Computed values

Crystal	Space group	System	Theory	Remark	Result
trigonal Ga1 In1 S2	P-3m1, #164	freestanding sheet, 2L	r2SCAN+D3(BJ)	-	hole effective mass (harmonic mean over directions) 6.549 m_e
trigonal Al3 Ni1 Pd1	P3m1, #156	point defect Al_i^0, pure-element reservoirs, 30-atom supercell	revPBE	doubtful: it includes the strain energy of another functional's geometry	formation energy E_f 0.8 eV
tetragonal In1 N2 Sc1(1 1 0) slab	P4/mmm, #123	11.4 Å thick layer	DFT (PBE)	doubtful: it includes the strain energy of another functional's geometry	γ_surf 0.8 J m-2
cubic palladium diselenide	Pa-3, #205	point defect Se_Pd^0, 24-atom simulation cell	DFT (PBEsol)	-	electronic density of states near the Fermi level (within about 0.4 eV) 0.548 states/eV per atom